When the ordered Ba0.25Sr0.75S(001) surface (P4/mmm, no. 123) (SrS termination above SrS and SrS, from the bulk band edges) is calculated with r2SCAN+rVV10, the ionization energy is 4.86 eV.

When the Ga2Zn3CdAg2S8(001) surface (P1, no. 1) (S termination above CdZn, from the bulk band edges) is calculated with r²SCAN, the ionization energy is 6.19 eV.

When the RuY6I10(001) surface (P-1, no. 2) (I termination above I and I, from the bulk band edges) is calculated with r2SCAN+rVV10, the ionization energy is 4.13 eV.

We ran HSE06 on the rutile MnF2(110) surface (P4_2/mnm, no. 136) (F termination above Mn2F2, from the bulk band edges) and found that its ionization energy is 7.69 eV.